Calculated properties

Task: estimate the DFT-r2SCAN result for the AlFe3Mn(2 2 -1) surface (No. 14).
Answer: work function 4.5 eV